Calculated properties

Mg$_{2}$BC$_{2}$ (I4/mmm) / PBEsol (remark: doubtful: the cell and its end members may not have kept one structure) / formation energy referenced to the C2/m phases of Mg$_{2}$C$_{3}$ and Mg$_{2}$B$_{3}$ -139.4 meV atom⁻¹